Computed values

diindium pentatelluride (C2/m) | r2SCAN+D3(BJ) | E_form -0.3 eV atom⁻¹; vs measured: In2Te5 (phase not stated): formation enthalpy -175.3 kJ/mol (298.15 K)
Ni5Pd4Co2 (C2/m) | HSE (remark: doubtful: the cells may be in different spin or electronic states, so their differences needn't come from the stated change) | E_form -0.2 eV atom⁻¹
Al4Ni5CoTa2 (I4/mmm) | r²SCAN | E_form -0.5 eV atom⁻¹
AuZn5 (P-62m) | vdW-DF2 (remark: doubtful: it includes the strain energy of another functional's geometry) | E_form 0.1 eV atom⁻¹
ordered Y2CoIn0.5Ga1.5 (Cm) | GGA-PBEsol | E_form -0.5 eV atom⁻¹
SnPdY (P-62m) | PET-OMAD-S (machine-learned potential) | E_form -1.0 eV atom⁻¹
InAgPtSc (F-43m) | GGA-PBEsol | E_form -0.7 eV atom⁻¹
CaKClBr2 (Cmcm) | r²SCAN | E_form -2.4 eV atom⁻¹
Cd2MgS3 (P-3m1) | HSE | E_form -0.9 eV atom⁻¹
CuNiCo (P4/nmm) | SCAN+rVV10 (remark: doubtful: it includes the strain energy of another functional's geometry) | E_form 0.0 eV atom⁻¹
MgAs3P (Pc) | HSE | E_form -0.3 eV atom⁻¹
CoRb2F4 (I4/mmm) | BLYP (remark: doubtful: it includes the strain energy of another functional's geometry) | E_form -2.5 eV atom⁻¹
Mo5Ta4 (Fmmm) | GGA-PBEsol | E_form -0.1 eV atom⁻¹
Sn2GeTeSe3 (Cm) | HSE | E_form -0.2 eV atom⁻¹
BiPd2 (Cmc2_1) | r²SCAN | E_form -0.2 eV atom⁻¹
Cu6Ni5 (C2/m) | mBEEF (remark: doubtful: it includes the strain energy of another functional's geometry) | E_form 0.1 eV atom⁻¹
BaAg2HfSe4 (I222) | PET-MAD-S 1.6 (machine-learned potential) | E_form -1.2 eV atom⁻¹
ordered Mg0.25Cd0.75S0.5Se0.5 (R3m) | r²SCAN | E_form -1.0 eV atom⁻¹
Al5Ni2RhRu2 (P4mm) | TM (remark: doubtful: it includes the strain energy of another functional's geometry) | E_form -0.7 eV atom⁻¹
PtHf2Si3 (Fmmm) | PET-OMat-S (machine-learned potential) | E_form -0.7 eV atom⁻¹
Cu2MgGeSe4 (I-42m) | LDA (remark: doubtful: it includes the strain energy of another functional's geometry) | E_form -0.5 eV atom⁻¹
WAg2Se4 (I-42m), ultrathin sheet, 1-layer-thick film | optB86b-vdW (remark: doubtful: it includes the strain energy of another functional's geometry) | E_form 0.0 eV atom⁻¹
CdMgZn4O6 (Cm) | GGA-PBEsol | E_form -1.6 eV atom⁻¹
ordered Cs0.5K0.125Rb0.375CdSb0.5As0.5 (P1) | r²SCAN | E_form -0.5 eV atom⁻¹